## La3 O6 Rh1 (R-3), H at an interstitial site (H_i)
r²SCAN, against HSE06's band edges results
depth of the donor charge transition level from the CBM: 1.35 eV
deepest defect transition level, from the nearer of the VBM and CBM: 1.35 eV
acceptor ionization energy: 2.49 eV
defect formation energy of interstitial hydrogen in the +1 charge state for E_F at the top of the valence band: -0.74 eV

## S1 Si1 Te1 (P2_1/c), Al at an interstitial site (Al_i)
r²SCAN+rVV10, against HSE06's band edges results
depth of the donor charge transition level from the CBM: 1.19 eV
acceptor ionization energy: 1.48 eV
deepest defect transition level, from the nearer of the VBM and CBM: 1.19 eV

## rhombohedral As2Te3, Cl at an interstitial site (Cl_i)
r²SCAN+rVV10, against HSE06's band edges results
remark: relaxed again to a volume 9% larger than its try's
depth of the donor charge transition level from the CBM: 0.17 eV
deepest defect transition level, from the nearer of the VBM and CBM: 0.17 eV

## La3SnO6 (R-3), interstitial Na
r²SCAN, against HSE06's band edges results
depth of the donor charge transition level from the CBM: 1.50 eV
acceptor ionization energy: 2.01 eV
deepest defect transition level, from the nearer of the VBM and CBM: 1.50 eV

## ordered Sb2Se2.625S0.375 (P-1), Fe at an interstitial site (Fe_i)
r²SCAN+rVV10, against HSE06's band edges results
depth of the donor charge transition level from the CBM: 0.37 eV
acceptor ionization energy: 1.20 eV
deepest defect transition level, from the nearer of the VBM and CBM: 0.51 eV

## ordered In0.75Al0.25As (P-43m), Mg at an interstitial site (Mg_i)
a hydrogen-like model (on r²SCAN+rVV10's band mass) results
remark: a hydrogen-like estimate
depth of the donor charge transition level from the CBM: 0.01 eV
deepest defect transition level, from the nearer of the VBM and CBM: 0.02 eV

## Cu2 S2 Se2 Sn1 Zn1 (Fmm2), Co at an interstitial site (Co_i)
r²SCAN, against HSE06's band edges results
depth of the donor charge transition level from the CBM: 0.08 eV
deepest defect transition level, from the nearer of the VBM and CBM: 0.08 eV

## ordered Mg0.25Cd0.75O (P-43m), Cl at an interstitial site (Cl_i)
r²SCAN, against HSE06's band edges results
depth of the donor charge transition level from the CBM: 0.31 eV
deepest defect transition level, from the nearer of the VBM and CBM: 0.31 eV

## Si19 Te8 (R3c), P incorporated on the Te sublattice (P_Te)
r²SCAN, against HSE06's band edges results
depth of the donor charge transition level from the CBM: 0.99 eV
acceptor ionization energy: 0.42 eV
deepest defect transition level, from the nearer of the VBM and CBM: 0.42 eV

## O4 Sn3 (P2_1/c), As incorporated on the Sn sublattice (As_Sn)
r²SCAN+rVV10, against HSE06's band edges results
depth of the donor charge transition level from the CBM: 0.14 eV
acceptor ionization energy: 2.34 eV
deepest defect transition level, from the nearer of the VBM and CBM: 0.14 eV

## La6 O12 W1 (R-3), Fe at an interstitial site (Fe_i)
r²SCAN, against HSE06's band edges results
depth of the donor charge transition level from the CBM: 1.22 eV
acceptor ionization energy: 3.35 eV
deepest defect transition level, from the nearer of the VBM and CBM: 2.23 eV

## C1 F1 N1 S1 Sn1 (Pnma), Li at an interstitial site (Li_i)
r²SCAN+rVV10, against HSE06's band edges results
depth of the donor charge transition level from the CBM: 1.00 eV
deepest defect transition level, from the nearer of the VBM and CBM: 1.00 eV

## As3 Ca1 Sr1 Zn2 (C2/m), Co at an interstitial site (Co_i)
r²SCAN, against HSE06's band edges results
depth of the donor charge transition level from the CBM: 0.35 eV
deepest defect transition level, from the nearer of the VBM and CBM: 0.35 eV

## O20 Sn1 Ti9 (C2/m), Co incorporated on the Ti sublattice (Co_Ti)
r²SCAN, against HSE06's band edges results
depth of the donor charge transition level from the CBM: 2.87 eV
energy depth of the deepest Co-related level: 1.43 eV
acceptor ionization energy: 1.08 eV

## BaGe4O9 (P321), Cr on Ge's site
r²SCAN, against HSE06's band edges results
depth of the donor charge transition level from the CBM: 2.87 eV
acceptor ionization energy: 3.90 eV
deepest defect transition level, from the nearer of the VBM and CBM: 2.33 eV

## Al2 O5 Sn1 (Cmcm), Ni at an interstitial site (Ni_i)
r²SCAN, against HSE06's band edges results
depth of the donor charge transition level from the CBM: 1.05 eV
acceptor ionization energy: 4.83 eV
deepest defect transition level, from the nearer of the VBM and CBM: 2.10 eV

## ordered Ge0.75Si0.25 (P-4m2), Co incorporated on the Ge sublattice (Co_Ge)
r²SCAN, against HSE06's band edges results
depth of the donor charge transition level from the CBM: 0.88 eV
acceptor ionization energy: 0.37 eV
deepest defect transition level, from the nearer of the VBM and CBM: 0.37 eV

## Be1 Cd3 O4 (Pmn2_1), C incorporated on the O sublattice (C_O)
a hydrogen-like model (on r²SCAN's band mass) results
remark: a hydrogen-like estimate
depth of the donor charge transition level from the CBM: 0.03 eV

## Mg2Ti3O8 (P63mc), Mo on Ti's site
r²SCAN, against HSE06's band edges results
depth of the donor charge transition level from the CBM: 1.32 eV
deepest defect transition level, from the nearer of the VBM and CBM: 1.64 eV

## ordered Ge0.5Si0.5S2 (I-4), Sn incorporated on the Ge sublattice (Sn_Ge)
r²SCAN, against HSE06's band edges results
depth of the donor charge transition level from the CBM: 3.43 eV
acceptor ionization energy: 3.12 eV
deepest defect transition level, from the nearer of the VBM and CBM: 0.46 eV

## ordered CdSe0.25S0.75 (Pmn2_1), H at an interstitial site (H_i)
r²SCAN, against HSE06's band edges results
depth of the donor charge transition level from the CBM: 0.10 eV
deepest defect transition level, from the nearer of the VBM and CBM: 0.10 eV
acceptor ionization energy: 1.90 eV
defect formation energy of interstitial hydrogen in the +1 charge state for E_F at the top of the valence band: 0.24 eV

## S2 Ti1 (R-3m), Zn at an interstitial site (Zn_i)
a hydrogen-like model (on r²SCAN+rVV10's band mass) results
remark: a hydrogen-like estimate
depth of the donor charge transition level from the CBM: 0.00 eV
deepest defect transition level, from the nearer of the VBM and CBM: 0.02 eV

## In2AlP3 (I-4m2), Cr on In's site
r²SCAN, against HSE06's band edges results
depth of the donor charge transition level from the CBM: 1.58 eV
acceptor ionization energy: 1.24 eV
deepest defect transition level, from the nearer of the VBM and CBM: 0.85 eV

## GaAl3O6 (R-3), interstitial P
r²SCAN, against HSE06's band edges results
depth of the donor charge transition level from the CBM: 2.14 eV
acceptor ionization energy: 4.74 eV
deepest defect transition level, from the nearer of the VBM and CBM: 3.26 eV